PET-OMat-S (machine-learned potential) gives Ti8Fe6IrRh [I4/mmm] a C44 of 72.34 GPa, a ν_VRH of 0.328, a longitudinal wave speed cL in a polycrystal of 5.938 km s⁻¹, a transverse elastic wave velocity in the polycrystal of 3.003 km s⁻¹ and a Debye temperature ΘD from the average sound velocity of 421.3 K.

DFT-r2SCAN predicts that As2GeHf6 [P-6] has an average volume per atom of 19.1 Å³ per atom.

DFT-r2SCAN gives Ru7Ti2 [Fmmm] (uniaxial strain ε = +0.5% along [001]) a DOS near EF (about ±0.2 eV) of 1.209 states/eV per atom, a ΔE vs. the undeformed cell of 0.268 meV/atom and a σ (uniaxial, tension positive) of 1.052 GPa.

B3LYP gives stannite Cu2ZnSiTe4 [I-42m] (remark: doubtful: the k-points may have missed a band edge, or a crossing of bands) a calculated bandgap energy of 1.46 eV. In experiments on it, the band gap is 1.47 eV (tetragonal).

DFT-r2SCAN gives Au3MnTi4 [P4/mmm] a formation enthalpy of -0.39 eV/atom.

BLYP predicts that WCo2Ni [P4/mmm] (-1.2% uniaxial strain along [001]) (remark: doubtful: the average over energy may be far from the value at the Fermi level itself, and can even change the other way) has a DOS near EF (about ±0.2 eV) of 0.520 states/eV per atom.

WC predicts that MoNb2O8 [Cmm2] has an average volume per atom of 14.0 Å³ per atom.

DFT-PBEsol gives Mn2AlIn [P4/mmm] a C12 of 94.38 GPa, a C13 of 96.50 GPa, a C33 of 146.1 GPa, a C44 of 98.09 GPa, a highest spin moment of any atom of 2.621 Bohr magnetons and a ν_VRH of 0.260.